DFT results

| crystal | symmetry | case | theory | remark | result |
|---|---|---|---|---|---|
| Co1 Hf1 Pt2(100) surface | #139 | 7.8-Å-thick slab | HSE06 | - | density of states N(E) averaged over approximately EF ± 0.2 eV 0.359 states/eV per atom; spin polarization P close to the Fermi level -26.49 %; largest local spin magnetic moment μ_spin 2.064 Bohr magnetons |
| C2 Fe1 Sc1 | #129 | - | MGGAC | - | magnetization M 0.5 μ_B/atom |
| Cl6 Cs1 Mg1 Tl1(112̄0) surface | #149 | 9.9-Å-thick slab | HLE16 | - | VBM depth below vacuum 8.5 eV |
| Si3 Ti2 | #69 | scandium on the titanium site (11-fold site), 1 in every 12 substituted | HSE06 | - | density of states N(E) averaged over approximately EF ± 0.4 eV 0.273 states/eV per atom |
| Br2 Cd1 Cl2 Rb2(001) surface | #139 | 8.4-Å-thick slab | r2SCAN+D4 | - | E_surf 0.1 J m-2 |
| Cu₂O₃ (dicopper trioxide) | #65 | cadmium on the copper site (site 2 of 3), 1 in every 12 substituted | HSE06 | - | total spin magnetic moment of the cell 3.128 Bohr magnetons; largest local spin magnetic moment μ_spin 0.506 Bohr magnetons |
| Co1 Cu3 Ni1 | #160 | - | r2SCAN | - | lattice constant a 2.485 Å; lattice constant c 31.18 Å; calculated density 9.207 g/cm3; average distance from each atom to its closest neighbor 2.485 Å; minimum atomic pair distance r_min 2.485 Å |
| Se5 Te1 Ti3 | #157 | - | rev-vdW-DF2 | - | V/N 22 Å^3/atom |
| Mo2 Ta1 W1(100) surface | #71 | 11.1-Å-thick slab | HSE12s | - | density of states N(E) averaged over approximately EF ± 0.2 eV 0.568 states/eV per atom |
| As1 In7 Sb6 | #119 | neutral indium vacancy (site 2 of 4), periodic cell with 28 atoms | r2SCAN | - | average outward movement of the atoms coordinating the defect site -0.348 Å; maximum change in position of a host atom 0.370 Å |
| Ga1 Ge1 Sb1 | #166 | - | r2SCAN | - | density of states N(E) averaged over approximately EF ± 0.2 eV 0.061 states/eV per atom |
| Ag11 Au1 Sn4 | #6 | close dopant pair | PBEsol | - | defect–defect interaction energy (negative if attractive) 0.037 eV |
| Co1 Cr3 | #223 | neutral cobalt on the chromium site, periodic cell with 32 atoms | SOGGA11 | - | density of states N(E) averaged over approximately EF ± 0.4 eV 1.483 states/eV per atom; spin polarization P close to the Fermi level -0.71 %; total spin magnetic moment of the cell 6.364 Bohr magnetons; largest local spin magnetic moment μ_spin 0.512 Bohr magnetons |
| Y2Cu4AlGe3 | P-4m2 | Zn substituting for Al, 1 in 4 | vdW-DF | doubtful: it includes the strain energy of another functional's geometry | substitution energy 0.1 eV |
| Au1 Ca1 Se1 Te2 Y1 | #63 | cobalt on the gold site, 1 in every 6 substituted | r2SCAN | doubtful: the run may have ended in a false, metastable or unconverged electronic or spin state | substitution energy 0.4 eV |
| Al2 Sc3 Zn4 | #12 | - | PBEsol | - | V/N 17 Å^3/atom |